DFT results

SnZnO2 (P4mm) was studied in SevenNet-l3i5+D3(BJ) (machine-learned potential), where its mean atomic volume equals 15.8 Å³/atom.